Computed values

Formula & Space group & Functional & Average volume per atom [A^3/atom] \\
\hline
PtInF6 & C2/m & r2SCAN+rVV10 & 14 \\
Ni9Ga3BC2 & P-3m1 & PBEsol & 11 \\